Computed values

Si(100)-2×1 fully covered by H–Si–Si–OH dimers with the same orientation along the row, tricarbonyl(trimethylenemethane)ruthenium adsorbed on a full inhibitor layer of (dimethylamino)trimethylsilane (bound by SiMe3(NMe2) + H* → SiC3H9* + C2H7N; 3.4 per nm²), less one molecule per cell,, 1.18 nm² cell, gas at 10 Pa; transition-state theory on HSE06-D3(BJ)//r2SCAN+rVV10 (remark: not checked against measurements; with estimated vibrations); log10 of the equilibrium fractional coverage by the intact molecule at 250 °C, ignoring reactions -6.9